Calculated properties

We ran r²SCAN+rVV10 on orthorhombic B4LaMo (space group Cmmm, #65) and found that its density ρ is 6.66 g/cc, its energy above the lowest-energy combination of other phases is 44 meV per atom, its cohesive energy Ec is 6.44 eV/atom and its density of states at the Fermi level is 0.03 per eV per atom.